First-principles data

PBE gives tetragonal Ta$_{2}$RuB$_{2}$ [P4/mbm] a calculated band gap of 0.00 eV.

r2SCAN predicts that tetragonal Gd$_{2}$Pd$_{2}$Sn [P4/mbm] has a shear elastic modulus of 32 GPa and a Young modulus of 86 GPa.